At the r²SCAN with HSE06 band edges level, Nb on Ti's site in La2TiO5 [Pnma] shows an ε(+1/0) − E_v of 4.26 eV, an E_c − ε(+1/0) of 0.87 eV, an ε(0/-1) − E_v of 4.50 eV and an E_c − ε(0/-1) of 0.62 eV.
At the r²SCAN+rVV10 with HSE06 band edges level, magnesium on the bismuth site (Mg_Bi) in Bi2Se3 [C2/m] (most favourable growth environment for this defect, position 4i, (x, y, z) = (0.23, 0, 0.7)) shows a formation energy with the Fermi level at midgap of 0.41 eV.
According to HSE06, HfGeSe4 [Cmc2_1] has a theoretical electronic band gap of a single layer of 1.76 eV.
At the HSE06 level, the (110) surface of ZnSc2Se4 [Fd-3m] (ending in half a plane of ScSe2 over ZnScSe2, from the bulk band edges) shows an electron affinity of 5.22 eV.
According to r2SCAN, a (10-10)-oriented LaTiSbO6 surface [P-31c] (terminated by half a layer of La2O4 over TiSb, from the bulk band edges) has an electron affinity of 3.33 eV.
At the r2SCAN level, a (011)-oriented Y4Pd3Si surface [Pmm2] (terminated by Y over Y, Pd and Si) shows an E_vac − E_F of 3.04 eV.
According to r2SCAN, a (10-10)-oriented Ru surface (terminated by Ru over Ru) has a surface energy γ of 3.19 J/m^2.
According to r2SCAN, a carbon–carbon defect pair (C_N–C_B) in c-BN has a lowest energy found relative to the nearest-neighbour configuration for defects 2.99 Å apart in charge state 0 of 1.40 eV.
At the r2SCAN level, a (31-2)-oriented Tb4N2Se3 surface [C2/m] (terminated by N over Tb4Se3, from the bulk band edges) (remark: 4f levels left out) shows an E_vac − E_VBM of 4.69 eV.
At the r²SCAN+rVV10 with HSE06 band edges level, fluorine on the tellurium site (F_Te) in AgAlTe2 [I-42d] shows a FWHM at 300 K of the luminescence from hole capture by a centre of charge 0 of 0.46 eV.
According to r²SCAN+rVV10, a (100)-oriented rock-salt AmSb surface (terminated by AmSb over AmSb) has a displacement of surface americium atoms away from the middle of the slab of -0.04 Å and a displacement of surface antimony atoms away from the middle of the slab of 0.06 Å.
At the r²SCAN+rVV10 level, the (0001) surface of TlTmS2 [R-3m] (ending in half a plane of Tl over S, from the bulk band edges) (remark: 4f levels left out) shows an E_vac − E_VBM of 3.97 eV.